Computed values

formula & symmetry & case & theory & remark & result \\
\hline
alpha-quartz silicon(IV) oxide & P3$_2$21 & oxygen divacancy (V$_{\mathrm{O}}$–V$_{\mathrm{O}}$), q = 0 & r2SCAN & the vacancy's electrons may be shared out unevenly & O Bader charge averaged over 2 atoms located 3.5 Å from the center of the defect -1.62 e; Bader charge of one O atom 3.7 Å from the defect center -1.62 e; Bader charge of one Si atom 3.7 Å from the defect center 3.23 e; Bader charge of one O atom 4.3 Å from the defect center -1.62 e; Bader charge of one Si atom 4.7 Å from the defect center 3.23 e; Bader charge of one Si atom 4.8 Å from the defect center 3.23 e \\
monoclinic hafnium dioxide & P2$_1$/c & O–W complex (O$_{\mathrm{i}}$–W$_{\mathrm{Hf}}$), q = 0 & r2SCAN & - & Bader charge of one O atom 3.4 Å from the defect center -1.27 e; Bader charge of one O atom 3.5 Å from the defect center -1.29 e; Bader charge of one Hf atom 4.5 Å from the defect center 2.66 e \\